First-principles data

perfluoro-1,3-butadiene on the bare Pd(111) surface, coverage 0.95 per nm², intact by vdW-DF2 => shortest bond from adsorbate C to surface Pd 2.07 Å